Computed values

crystal	space group	system	method	remark	result	experiment
V2TaC2	C2/c	-	DFT-r2SCAN	-	energy of formation -0.6 eV per atom	-
Cd₂TaN₃	C2/m	uniaxially strained by +2.4% along [100]	DFT-PBEsol	-	energy relative to the unstrained cell 4.141 meV/atom; uniaxial stress, positive in tension 4.335 GPa	-
layered lithium niobite	-	uniaxial [1-100] strain of +3%, laterally clamped	DFT-HSE06	-	calculated smallest direct gap 2.171 eV; hole mass (harmonic mean over directions) 0.610 m_e; energy relative to the unstrained cell 10.84 meV/atom; uniaxial stress, positive in tension 12.66 GPa	-
TaAu	P4/mmm	-	DFT-r2SCAN	-	elastic Debye temperature 271.2 K	-
MgCrF5	C2/c	on the lattice of MnCrF5	DFT-r2SCAN	-	net moment 0.4 μB per atom	-
Pd₂Au₂In₃Sn	Pmm2	-	PET-OMat-S (machine-learned potential)	-	volume 21 Å³ per atom	-
MnCo₄In₅	P4/mmm	-	DFT-PBEsol	-	energy of formation 0.1 eV per atom	-
ordered TiIn₀.₈Ga₀.₂	P4/mmm	uniaxially strained by -3% along [110]	DFT-r2SCAN	-	volume 18 Å³ per atom	-
NbCr₂MnO₈	Cm	-	DFT-PBEsol	-	energy of formation -2.1 eV per atom	-
Hg₃RbK₂Bi₂	P3m1	-	mBEEF	doubtful: it includes the strain energy of another functional's geometry	energy of formation -0.3 eV per atom	-
Al₆BSb₇	R3m	-	r2SCAN+D4	-	density of states within about 0.4 eV of the Fermi level 0.058 states/eV per atom	-
Ir₇Zn	Fm-3m	-	GFN1-xTB (tight binding)	-	volume 15 Å³ per atom	-
rock-salt stannous selenide	-	NaCl-type starting structure	rev-vdW-DF2	-	elastic Debye temperature 247.9 K	SnSe (orthorhombic distorted rock salt, Pnma): Debye temperature 188 K (300 K)
Mo5Re	C2/m	-	MACE-MPA-0 (machine-learned potential)	-	volume 16 Å³ per atom	-
anti-ThCr2Si2-type La₂BiO₂	-	-	PET-OMat-S (machine-learned potential)	-	volume 24 Å³ per atom	-
La₂Pt₄InSn₃	P-4m2	-	MS2	-	calculated band gap 0.0 eV	-
YMn₂C₂	I4/mmm	ferromagnetic (110) sheets with alternating magnetization	DFT-PBEsol	-	density 6.541 g/cm³; mean distance to the nearest neighbour 2.119 Å	-
CdZrSi₂O₇	C2	-	MACE-MPA-0 (machine-learned potential)	-	lowest optical phonon at the zone centre (negative if imaginary) 15.25 cm⁻¹	-
dimanganese trisulfide	R-3c	pressurized to 3 GPa	DFT-PBEsol	-	volume 14 Å³ per atom	-
SrAl₂HfO₆	R32	-	SevenNet-l3i5 (machine-learned potential)	-	volume 10 Å³ per atom	-
Hf₄AlCN₄	I4mm	-	MS0	-	density of states within about 0.2 eV of the Fermi level 0.193 states/eV per atom	-
titanium(IV) telluride	Pa-3	-	LDA (VWN)	doubtful: the result may owe much to the strain of another method's geometry	largest spin moment on one atom 0.616 μB	-
Nb₄Ta₃Mo₂	P-3m1	pressurized to 2 GPa	HSEsol+SOC	-	volume 17 Å³ per atom	-
LaRuZn₄	F-43m	-	PET-OMAD-S (machine-learned potential)	-	shear modulus (Hill average) 26.24 GPa; Young's modulus (Hill average) 72.80 GPa; elastic constant C11 151.2 GPa; elastic constant C12 85.77 GPa; elastic constant C44 22.62 GPa; Poisson's ratio (Hill average) 0.387	-